Simulation summary

Calculations on CH4 adsorbed on Si-terminated t-WSi2(112) with optB88-vdW//rev-vdW-DF2 (remark: the same calculation in rev-vdW-DF2 missed its lab check on binding energies) yield an adsorption free energy in the harmonic approximation at 200 °C and 10 Pa of 0.61 eV, an adsorption free energy in the harmonic approximation at 300 °C and 10 Pa of 0.76 eV and an adsorption free energy in the harmonic approximation at 400 °C and 10 Pa of 0.91 eV. Calculations on aqueous-phase C4H3O4⁻ (singlet, protonated at carboxyl O; ligand, in any protonation state: maleate) with ωB97M-V/SMD//B3LYP-D4 with 12 explicit outer waters yield a mean IAO-derived total charge carried by the outer-shell waters of -0.25 e. With RPA+rSE@PBEsol//r2SCAN+rVV10, we obtain for HF on the fully Si–H terminated 4H-SiC(0001) surface (coverage 1.02 per nm², intact) (remark: not checked against measurements) a ΔE_ads (negative means binding) of -0.09 eV. Calculations on ε1-Cu3Ge (space group Pmmn) ((011) top surface, current in that plane and perpendicular to [100], single crystal with fully diffuse surfaces, with the a axis shorter than b) with r2SCAN + a Boltzmann size-effect model (remark: not checked against measurements; its bulk resistivity comes from a calculation that missed its lab check) yield a resistivity at 295 K for a film thickness of 5 nm of 17.5 μΩ·cm, a resistivity at 295 K for a film thickness of 10 nm of 12.9 μΩ·cm and a resistivity at 295 K for a film thickness of 20 nm of 10.4 μΩ·cm. Calculations on a Cl atom (bonded to Al of the surface) of reacted HCl (split into Cl (on Al) and H (on O)) on Al2O3 (amorphous, 7.2 surface OH per nm²) (coverage 0.90 per nm²) with r2SCAN+rVV10 (remark: one small patch, and a learned potential made the glass; the surface is metastable, as it has a lower form; other products may be lower) yield an adsorbate–surface Cl–Al bond length of 2.15 angstrom and a z − z(top heavy atom of the adsorbate-free surface) of 0.4 angstrom. Calculations on the reaction O-SiH(NMe2)2* + NH3 → O-SiH(NH2)(NMe2)* + HNMe2 (co-reactant's ligand exchange; following O-H* + SiH(NMe2)3 → O-SiH(NMe2)2* + HNMe2; the grafted Si is bonded to one O of the surface) on α-cristobalite SiO2(101) terminated by 4.9 non-geminal single silanol groups per nm² (1.63 nm² cell) with HSE06-D3(BJ)//r2SCAN+rVV10 (remark: not checked against measurements) yield an adsorption energy before reaction (negative if bound) of -0.70 eV, a reaction energy ΔE, separated reactants → separated products of 0.23 eV, a best-site reaction energy including product desorption, from separated reactants to separated products (best of the sites found) of -0.09 eV, a reaction energy ΔE, separated reactants → adsorbed products (before desorption) of -0.55 eV and an E_des of the gaseous product of 0.77 eV. With scalar-relativistic r2SCAN, we obtain for an isolated system of one neutral gallium atom and one neutral arsenic atom (lowest electronic state found, spin-unrestricted) a ⟨S**2⟩ at r = 1.2 Å of 0.00, a ⟨S**2⟩ at r = 1.3 Å of 0.00, a ⟨S**2⟩ at r = 1.4 Å of 0.00, a ⟨S**2⟩ at r = 1.5 Å of 0.00, a ⟨S**2⟩ at r = 1.6 Å of 0.00 and a ⟨S**2⟩ at r = 1.8 Å of 0.00. Calculations on S at the As position (S_As) in zincblende BAs with DD-RSH-CAM (remark: this method missed its lab check) yield a (+1/0) defect level above the top of the valence band of 1.70 eV and a (+1/0) defect level below the bottom of the conduction band of 0.09 eV. With HSE06 on r2SCAN geometries, we obtain for an O atom (bonded to 3 In and 1 Ga at 1.93 to 2.41 Å) in amorphous multicomponent oxide with In, Ga and Zn cations in a mole ratio of 2:3:1 (defect-free, quenched sample 2) (remark: such values missed their lab check; a learned potential made the glass) an oxygen-17 quadrupolar coupling C_Q of 1.43 MHz. Calculations on the gas-phase ion-pair formation e⁻ + YCp → Y⁺ + Cp⁻ + e⁻ with B2GP-PLYP-D3(BJ)//ωB97X-D3(BJ) (remark: not checked against measurements; a ground state's spin is unsure) yield a thermodynamic threshold energy at 0 K of 8.51 eV. With rev-vdW-DF2, we obtain for cyclo[CH2CH2CH2CH2CH2CH2] adsorbed on Ru/Si-terminated CsCl-type RuSi(110) a ΔZPE_ads of -0.05 eV, a net Bader charge of the adsorbate of 0.01 e, an adsorption-induced work function change at a coverage of one adsorbate per 0.97 nm² of -0.67 eV and an upper end of the adsorbate's harmonic vibrational spectrum of 2963 cm^-1. Calculations on the reaction WF6 → WF5* + F* at a full inhibitor layer of aniline (bound by aniline → C6H6N* + ½ H2; 4.5 per nm²) on bare TiN(100) (1.78 nm² cell, gas at 10 Pa) with transition-state theory on r2SCAN+rVV10 (remark: not checked against measurements; from a constrained structure, not a true saddle; the top may be a constrained point on the way into the layer; with estimated vibrations) yield an activation energy of the reaction from the adsorbed state, from the local Arrhenius slope at 400 °C of 1.34 eV, a log10 of the pre-exponential factor for the reaction from the adsorbed state in s⁻¹ at 400 °C of 12.2, a log10 of the first-order rate constant for reaction of the adsorbed species, in s⁻¹, at 400 °C of 2.2 and a log10 of the reaction probability per surface collision at 400 °C of -10.1. With r2SCAN on r2SCAN+rVV10 geometries, we obtain for the reaction B-C + NH3 → B-NH2 + H-C of one molecule with one B-C bond in amorphous SiBCN with 8 at.% H (Si28B24N54C8H10 model) (mean over 3 typical bonds) (remark: the same calculation in r2SCAN+rVV10 missed its lab check on reaction energies; the glass is a bond-switching model; this glass's gap and easiest reactions may be those of defects) a net reaction energy E_rxn (reference: molecule in vacuum and empty glass matrix, negative values favorable) of 0.10 eV. With HSE06 + transition-state theory with a kT/h prefactor, we obtain for a regular Si-O bond near the interface of monoclinic HfO2(001) on amorphous SiO2 (0.6 Å into the amorphous SiO2 from interface 1, total charge 0, reaction: Si-O + H2 → Si-H + H-O) (remark: one path at one site in one model; the bonds that change differ from those named; may include a change elsewhere in the stack; more than one step, with one saddle converged; not checked against measurements) a log10 of the ZPE-corrected forward rate constant in s⁻¹ at 125 °C of -18.9, a log10 of the ZPE-corrected forward rate constant in s⁻¹ at 400 °C of -5.7, a common logarithm of the zero-point-corrected back-reaction rate in s⁻¹ at 125 °C of -2.8 and a common logarithm of the zero-point-corrected back-reaction rate in s⁻¹ at 400 °C of 3.9. With HSE06 on r2SCAN+rVV10 geometries, we obtain for CaZrO3 perovskite ((001) film at +3% biaxial strain, space group Cc) (remark: not checked against measurements) a calculated band gap E_g of 5.9 eV. Calculations on an O atom (bonded to 2 In and 1 Ga; to 1 In and 2 Ga without the defect; 2.96 Å from the defect) at interstitial H (charge +1; as a hydroxyl; nearest metals Ga at 2.3 Å, Ga at 2.3 Å, Ga at 2.5 Å, Ga at 2.9 Å and In at 3.2 Å) in amorphous indium gallium oxide with an atomic In:Ga ratio of 1:1 with r2SCAN meta-GGA (remark: such values missed their lab check; a learned potential made the glass) yield an oxygen-17 quadrupolar coupling C_Q of 3.48 MHz and a η_Q of 0.59. Calculations on slip by 1/6[11-2] on (111) in Si (space group Fd-3m) (in the glide set, beside an intrinsic fault, as in twinning) with r2SCAN meta-GGA (remark: not checked against measurements) yield an unstable stacking energy measured from the perfect lattice, with relaxation only perpendicular to the slip plane of 1939 mJ/m², a position of the unstable stacking fault as a fraction of the slip vector (normal relaxation only) of 0.5, a theoretical shear strength from the maximum slope of the γ-surface slip path, with relaxation only perpendicular to the slip plane of 28.32 GPa and a generalised planar fault energy at full slip, measured from the fault-free crystal, with relaxation restricted to the normal direction of 42.2 mJ/m². With ωB97M-V without VV10//ωB97X-D3(BJ), we obtain for gaseous BMe2(NH3) (name: amminedimethylboron) a μ_tot of 4.57 D. Calculations on AlN (wurtzite), Y content 16.7% of all cation sites, Y in alternate (0001) layers only (stress-free, Al40Y8N48 cell) with HSE06 hybrid DFT (remark: not checked against measurements) yield a unit-cell parameter a of 3.225 angstrom and a lattice constant c of 5.091 angstrom. With optB88-vdW//r2SCAN+rVV10, we obtain for bis(ethylcyclopentadienyl)ruthenium adsorbed on a full inhibitor layer of butanal (bound by butanal → C4H7O* + ½ H2; 4.0 per nm²) on clean (110) facet of W (1.48 nm² cell) (remark: not checked against measurements) an adsorption energy of the intact molecule, negative when bound of -0.88 eV. With B2GP-PLYP-D3(BJ)//ωB97X-D3(BJ), we obtain for gaseous Si(SiH3)2 (name: bis(silyl)silicon) (remark: not checked against measurements) a vertical electron affinity of 1.72 eV, an adiabatic electron affinity EA_ad of 2.00 eV and an anion VDE of 2.18 eV. Calculations on the reaction Ru(EtCp)(dmpd)* → Ru(cyclo[C(CHCH3)CHCHCHCH])(dmpd)* + H* on Ru(0001) precovered with 0.6 dmpd per nm² (1.59 nm² cell, dmpd: 2,4-dimethylpentadienyl) with RPBE//rev-vdW-DF2 (remark: it binds differently on the clean surface) yield a ΔE_TS relative to the clean surface (gas-phase reference for both) of 0.37 eV. With RPBE//rev-vdW-DF2, we obtain for Ni2H (space group P-3m1) (remark: not checked against measurements) a Δ_fH at T = 298 K, harmonic, referenced to Ni(s) + H2(g) at p(H2) = 1 bar of 0.043 eV atom⁻¹. Calculations on gaseous ZrH⁻ (triplet, anion of: zirconium monohydride) with ωB97X-D3(BJ) yield a zero-point energy correction of 0.080 eV and a harmonic vibrational wavenumber of 1295 cm^-1. With LAK on r2SCAN geometries, we obtain for an O atom (neighbours Zn at 2.02 Å (which has 4 O), In at 2.08 Å (4 O), In at 2.11 Å (4 O), In at 2.25 Å (6 O); 2.39 Å from the defect) at an O vacancy (charge +1; the missing O was bonded to 3 In and 1 Zn; nearest metals In at 1.4 Å, In at 2.5 Å, In at 2.6 Å, Zn at 2.6 Å and Zn at 3.6 Å) in amorphous multicomponent oxide with In, Ga and Zn cations in a mole ratio of 2:1:1 (remark: not checked against measurements; a learned potential made the glass; it may ionize in a larger cell; this form is never the stable one in HSE06) an isotropic component of the ¹⁷O hyperfine tensor of -96.0 MHz, a principal value of A(¹⁷O) with the smallest magnitude of -86.0 MHz, an oxygen-17 principal hyperfine parameter A of intermediate magnitude of -86.0 MHz and an oxygen-17 principal hyperfine parameter A of largest magnitude of -115 MHz. Calculations on the gas-phase reaction GaH2Cl → GaH2 + Cl with r2SCAN-D4//PBE0-D3(BJ) (remark: not checked against measurements) yield a bond dissociation enthalpy at 298 K of 443.1 kJ/mol. With r2SCAN+rVV10, we obtain for ZrO2 + 3.12 at.% Ba (cation basis), orthorhombic Pbca, antipolar, with 1.56% of O sites empty to balance the dopant charge (clamped to the polar phase's (111) plane at -2% biaxial strain, in its own lowest orientation, one quasi-random Zr31BaO63 cell) (remark: not checked against measurements) a calculated band gap E_g (counting any defect levels) of 4.2 eV. Calculations on a W atom (bonded to 1 O at 2.04 Å and 10 W at 2.62 to 3.27 Å; bonded to the added O; 2.2 Å into the electrode from the electrode's outer plane) at interstitial O (3.3 Å into the electrode from the electrode's outer plane) in a stack of W(110)/a-Al2O3/W(110) stack with 6.2 extra O atoms per nm² with r2SCAN meta-GGA (remark: one small model of the interface; the stack has a lower, rebuilt form) yield a ground-state atoms-in-molecules (AIM) charge on W of 0.29 e. Calculations on interstitial H near SiO2 on the (0001) and (000-1) faces of 4H-SiC (1.2 Å into the amorphous SiO2 from interface 1, the Si face, (0001), of 4H-SiC against SiO2, bonded to 1 C at charge +2, bonded to 1 Si at charge -1) with HSE06 hybrid DFT (remark: one site in one model; this method missed its lab check) yield a vertical charge transition level (charge +1 to 0) above the valence-band maximum of 4H-SiC of 2.45 eV, an E_rel (q: +1 → 0, after the vertical transition) of 0.80 eV, a vertical charge transition level (charge 0 to +1) above the valence-band maximum of 4H-SiC of 0.74 eV, an E_rel (q: 0 → +1, after the vertical transition) of 0.92 eV and a ΔQ between the relaxed geometries of charge states +1 and 0 of 1.9 amu^½ Å. With PBEsol ΔSCF on r2SCAN geometries, we obtain for a Ti atom (bonded to 4 N at 1.90 to 2.22 Å and 2 O at 2.02 to 2.31 Å; 2.6 Å from the defect's centre; in the electrode's outer plane) at an N vacancy (in the electrode's outer plane) in a stack of monoclinic HfO2(010) slab contacted on both sides by TiN(001), with a surplus of 7.5 O atoms nm⁻² (remark: atoms' shifts narrowly missed their lab check; one small model of the interface; includes a wider rearrangement of the stack; atoms move off their sites) a Ti 2p3/2 core-electron binding energy (CEBE) from the Fermi level, with one-line calibration to experiment of 456.30 eV, a Ti 2p BE shift vs. the mean BE inside the defect-free electrode of 0.72 eV, an initial-state contribution to the Ti 2p core-level shift relative to the mean line position inside the electrode without the defect of 0.72 eV and a final-state contribution to the Ti 2p core-level shift relative to the mean line inside the electrode without the defect of 0.00 eV. Calculations on the gas-phase dissociative ionization e⁻ + PH(CF3) → P(CF3)⁺ (rearranged) + H + 2 e⁻ with ωB97M-V//ωB97X-D3(BJ) (remark: not checked against measurements) yield a thermodynamic threshold energy at 0 K of 11.29 eV. With PBEsol on r2SCAN geometries, we obtain for Al diffusion by exchange with a vacancy in Nb2N (space group P-31m) (on Nb's site, paired with a vacancy of Nb) (remark: not checked against measurements) a vacancy–solute binding energy, positive for attraction of 0.08 eV.